DFT results

Q: What does r2SCAN shifted to the HSE06 gap give for orthorhombic CsAgCdF6 in No. 74?
A: The calculated onset above band gap is 0.34 eV, the onset of direct absorption at 10 per μm is 4.63 eV, the direct absorption at 589 nm is 0.00 per μm and the efficiency of an ideal solar cell 0.5 μm thick by direct absorption is 4.5 %.